DFT results

Measurements on Bi2O3 (β, tetragonal, P-421c) find a band gap of 2.58 eV. Within HSE, Bi2O3 (Pnma) is found to have a computed minimum direct band gap of 3.85 eV.
CaLaMgGaO5 (P212121) was studied in HSE, where its computed minimum direct band gap equals 4.64 eV, its D_calc equals 4.97 g/cm3 and its energy relative to competing phases equals 88 meV atom⁻¹.
Within HSE, BaGeSe2 (Pbcm) is found to have a computed minimum direct band gap of 2.09 eV and a computed Eg (with SOC) of 2.04 eV.
Ca2As2O7 (C2) was studied in HSE, where its computed minimum direct band gap equals 5.74 eV.